Computed values

## 4H-SiC (space group P63mc), Ti on C's site, 4H polytype, hexagonal (h) C site, charge +1, 1 unpaired electron, Ti relaxed off the site, like an interstitial beside a vacancy, no free-carrier scattering, 1e20 defects/cm³, averaged over directions
HSE06 (partly with r2SCAN force constants) + T-matrix and Boltzmann transport results
remark: the same calculation in r2SCAN missed its lab check on dopants that give free carriers; the defect's scattering is probably a little low; leaves out scattering by the defect's spin or reorientation; from a small supercell, whose images affect the defect strongly
κL reduction at 300 K: 64 %
defect-induced thermal resistivity at 300 K: 3.7 m K/kW

## Si, point defect Ta(i), q = +2, S = 3/2, without phonon–carrier scattering, n_def = 1×10²⁰ cm⁻³
PBEsol (partly with r2SCAN force constants) + T-matrix and Boltzmann transport results
remark: the same calculation in r2SCAN missed its lab check on dopants that give free carriers; leaves out scattering by the defect's spin or reorientation
κL reduction at 300 K: 69 %
defect-induced thermal resistivity at 300 K: 17 m K/kW

## InAs, point defect Bi(As), neutral charge state, defect density 1×10²⁰ cm⁻³
HSE06 (partly with r2SCAN force constants) + T-matrix and Boltzmann transport results
remark: the same calculation in r2SCAN missed its lab check
κL reduction at 300 K: 45 %
defect-induced thermal resistivity at 300 K: 31 m K/kW

## ZnSe, point defect H(i), 1×10²⁰ cm⁻³ of defects in the +1 charge state, neglecting phonon-carrier scattering
PBEsol (partly with r2SCAN force constants) + T-matrix and Boltzmann transport results
remark: the same calculation in r2SCAN missed its lab check on dopants that give free carriers; the defect's scattering is probably a little low; rough, as an atom is too loosely held to be harmonic
κL reduction at 300 K: 46 %
defect-induced thermal resistivity at 300 K: 47 m K/kW

## cubic In2O3, point defect Na(i), 1×10²⁰ cm⁻³ of defects in the +1 charge state, neglecting phonon-carrier scattering
PBEsol (partly with r2SCAN force constants) + T-matrix and Boltzmann transport results
remark: the same calculation in r2SCAN missed its lab check on dopants that give free carriers; the defect's scattering is probably a little low
κL reduction at 300 K: 8.9 %
defect-induced thermal resistivity at 300 K: 7.6 m K/kW

## MgO (space group Fm-3m), Pd on Mg's site, charge +2, no free-carrier scattering, 1e20 defects/cm³
HSE06 (partly with r2SCAN force constants) + T-matrix and Boltzmann transport results
remark: the same calculation in r2SCAN missed its lab check on dopants that give free carriers; the defect's scattering is probably a little low
κL reduction at 300 K: 25 %
defect-induced thermal resistivity at 300 K: 6.1 m K/kW

## rutile GeO2, point defect C(O), orientation-averaged, 1E20 defects/cm3, defect charge -1 e, 1 unpaired e⁻, free-carrier scattering not included
HSE06 (partly with r2SCAN force constants) + T-matrix and Boltzmann transport results
remark: the same calculation in r2SCAN missed its lab check on dopants that give free carriers; the defect's scattering is probably a little low; leaves out scattering by the defect's spin or reorientation
κL reduction at 300 K: 8.1 %
defect-induced thermal resistivity at 300 K: 1.7 m K/kW

## monoclinic HfO2 (space group P2_1/c, monoclinic), point defect As(O), threefold-coordinated O site, charge state +5, As relaxed off-site into an interstitial–vacancy-like configuration, free-carrier scattering neglected, defect concentration 1×10²⁰ cm⁻³, directionally averaged
PBEsol (partly with r2SCAN force constants) + T-matrix and Boltzmann transport results
remark: the same calculation in r2SCAN missed its lab check on dopants that give free carriers; the defect's scattering is probably a little low; the host's anharmonic force constants fit less well than usual
κL reduction at 300 K: 36 %
defect-induced thermal resistivity at 300 K: 44 m K/kW

## AlSb (space group F-43m), vacancy on Sb's site, charge +1, no free-carrier scattering, 1e20 defects/cm³
PBEsol (partly with r2SCAN force constants) + T-matrix and Boltzmann transport results
remark: the same calculation in r2SCAN missed its lab check on dopants that give free carriers; the defect's scattering is probably a little low; a lower structure may have been missed; this charge state may not be the stable one; rough, as an atom is too loosely held to be harmonic
κL reduction at 300 K: 75 %
defect-induced thermal resistivity at 300 K: 72 m K/kW